DFT results

Q: What does TASK give for oxygen at an interstitial site near the junction of orthorhombic-phase HfO2(100) and amorphous SiO2 (4.8 Å inside a-SiO2 from interface 1, Si coordination number 2 (q = 0) and 2 (q = -2)) (remark: one site in one model; a metastable level in HSE06; the defect moves or rebonds away from this site; its depth differs with its charge; the same calculation in HSE06 missed its lab check)?
A: The ε(0/-1) above the valence band of orthorhombic-phase HfO2 is 2.14 eV and the ε(-1/-2) above the valence band of orthorhombic-phase HfO2 is 1.70 eV.